DFT results

Task: estimate the DFT (r2SCAN) result for a Pt substitutional on Ti (Pt_Ti) in ZrTiSe4 (space group P2/m, No. 10) (on 1 of 4 sublattice sites).
Answer: DOS near E_F (about ±0.4 eV) 0.152 states/eV per atom

Q: What does N12 give for TaNb3Pt12 (space group Fmm2, No. 42)?
A: The DOS near E_F (about ±0.4 eV) is 0.587 states/eV per atom.